First-principles data

Calculations on LiAuF4 (C2/m) with r2SCAN yield a mean electronic relative permittivity of 2.563 and a long-wavelength refractive index (mean over directions) of 1.601.
With AK13, we obtain for CsCaTlF4 (No. 107) a mean electronic relative permittivity of 2.347, a long-wavelength refractive index (mean over directions) of 1.532 and a birefringence (extraordinary less ordinary index) of 0.013.
With PBEsol, we obtain for Ag3SeF (R3) (on the lattice of Ag3SF) (remark: doubtful) a mean electronic relative permittivity of 10.01 and a long-wavelength refractive index (mean over directions) of 3.164.
With LDA, we obtain for Rb2TeF4Br2 (No. 139) a mean electronic relative permittivity of 3.036, a long-wavelength refractive index (mean over directions) of 1.742 and a birefringence (extraordinary less ordinary index) of 0.540.
Calculations on YScO4 (No. 8) with SOGGA yield a mean electronic relative permittivity of 4.618 and a long-wavelength refractive index (mean over directions) of 2.149.
Calculations on Rb2InBiI6 (R-3) (-2.4% biaxial strain in the (11-20) plane) with PBEsol (remark: doubtful) yield a mean electronic relative permittivity of 7.486 and a long-wavelength refractive index (mean over directions) of 2.736.
With r2SCAN, we obtain for CsK3NaH5 (No. 8) a mean electronic relative permittivity of 2.733 and a long-wavelength refractive index (mean over directions) of 1.653.
With HLE16, we obtain for CsBeAs (No. 187) a mean electronic relative permittivity of 5.891 and a long-wavelength refractive index (mean over directions) of 2.427.
Calculations on BeZn2CdSeTe3 (No. 6) (at 8 GPa) with PBEsol (remark: doubtful) yield a mean electronic relative permittivity of 8.323 and a long-wavelength refractive index (mean over directions) of 2.885.
Calculations on CsSnTeS2 (No. 1) with PBEsol (remark: doubtful) yield a mean electronic relative permittivity of 6.087 and a long-wavelength refractive index (mean over directions) of 2.467.
Calculations on Be2Mg2Se3Te (No. 160) with N12 (remark: doubtful) yield a mean electronic relative permittivity of 5.841 and a long-wavelength refractive index (mean over directions) of 2.417.
With BLYP, we obtain for SrCu2Te2 (No. 139) (remark: doubtful) a mean electronic relative permittivity of 11.42 and a long-wavelength refractive index (mean over directions) of 3.380.
Calculations on RbLiCdS2 (No. 119) with r2SCAN+D4 yield a mean electronic relative permittivity of 4.094, a long-wavelength refractive index (mean over directions) of 2.023 and a birefringence (extraordinary less ordinary index) of -0.152.
Calculations on Li2GeI4 (No. 12) (lattice parameters set to Li2SnI4 values) with PBEsol yield a mean electronic relative permittivity of 5.042 and a long-wavelength refractive index (mean over directions) of 2.245.
Calculations on InGa5Al2P8 (No. 160) with PBEsol (remark: doubtful) yield a mean electronic relative permittivity of 10.15, a mean lattice thermal conductivity at 300 K of 31.18 W/(m K), a lattice thermal conductivity across the c axis at 300 K of 37.35 W/(m K), a lattice thermal conductivity along the c axis at 300 K of 18.82 W/(m K), a mean lattice thermal conductivity at 300 K with a single isotope of each element of 32.06 W/(m K) and a long-wavelength refractive index (mean over directions) of 3.185.
Calculations on BaHOI (No. 186) with PBEsol+D3(BJ) yield a mean electronic relative permittivity of 3.424, a long-wavelength refractive index (mean over directions) of 1.850 and a birefringence (extraordinary less ordinary index) of 0.021.
With PBEsol, we obtain for Cd2HgZnS4 (No. 25) (remark: doubtful) a mean electronic relative permittivity of 7.416 and a long-wavelength refractive index (mean over directions) of 2.723.
With EV93, we obtain for LiTaS3 (No. 161) (remark: doubtful) a mean electronic relative permittivity of 11.77 and a long-wavelength refractive index (mean over directions) of 3.430.
Calculations on Rb2SeCl4IBr (No. 107) (biaxially strained by +2.4% in the (110) plane, cell otherwise fixed) with r2SCAN yield a mean electronic relative permittivity of 3.604 and a long-wavelength refractive index (mean over directions) of 1.898.
With PBEsol, we obtain for Ba2Mg3O5 (Immm) a mean electronic relative permittivity of 4.121 and a long-wavelength refractive index (mean over directions) of 2.030.
With PBEsol, we obtain for cadmium thioindate (No. 121) (lattice parameters set to CdIn2Se4 values) (remark: doubtful) a mean electronic relative permittivity of 5.957 and a long-wavelength refractive index (mean over directions) of 2.441. Experiment gives unstrained CdIn2S4 (Fd-3m) an electronic permittivity of 6.5 and a refractive index of 2.55.
With HLE16, we obtain for MgCd3S2Te2 (No. 38) a mean electronic relative permittivity of 4.867 and a long-wavelength refractive index (mean over directions) of 2.206.
With AK13, we obtain for Na2ScAsS4 (No. 10) (lattice parameters set to Na2ScSbS4 values) a mean electronic relative permittivity of 6.377 and a long-wavelength refractive index (mean over directions) of 2.525.
With PBEsol, we obtain for BeZnCdTe3 (No. 9) a mean electronic relative permittivity of 8.566 and a long-wavelength refractive index (mean over directions) of 2.927.
Calculations on Cs2Na2Mg4AsP3 (No. 107) with r2SCAN yield a mean electronic relative permittivity of 5.760 and a long-wavelength refractive index (mean over directions) of 2.400.
With PBEsol, we obtain for Rb2Ca2SbBi (No. 99) (ε_[100] = -3%, uniaxial) (remark: doubtful) a mean electronic relative permittivity of 6.595 and a long-wavelength refractive index (mean over directions) of 2.568.
Calculations on silver(I) bromide (No. 136) with PBEsol (remark: doubtful) yield a mean electronic relative permittivity of 4.617 and a long-wavelength refractive index (mean over directions) of 2.149. In experiments on AgBr (Fm-3m), the electronic permittivity is 4.6 (from n squared) and the refractive index is 2.25 (printed as n_e).
Calculations on InAl3P2As2 (R3m) with r2SCAN+D3(BJ)-ATM yield a mean electronic relative permittivity of 8.297, a long-wavelength refractive index (mean over directions) of 2.880 and a birefringence (extraordinary less ordinary index) of 0.025.
With PBEsol, we obtain for NaIrTe2 (R3m) (remark: doubtful) a mean electronic relative permittivity of 17.06 and a long-wavelength refractive index (mean over directions) of 4.130.
With EV93, we obtain for NaLaIn2Cl6 (No. 146) a mean electronic relative permittivity of 3.167, a long-wavelength refractive index (mean over directions) of 1.780 and a birefringence (extraordinary less ordinary index) of -0.010.
With PBEsol, we obtain for In2GaAlP4 (Cm) (-2.4% biaxial strain in the (100) plane) (remark: doubtful) a mean electronic relative permittivity of 10.12 and a long-wavelength refractive index (mean over directions) of 3.182.
Calculations on CaZn2Ga2N4 (Cm) with PBEsol (remark: doubtful) yield a mean electronic relative permittivity of 6.982 and a long-wavelength refractive index (mean over directions) of 2.642.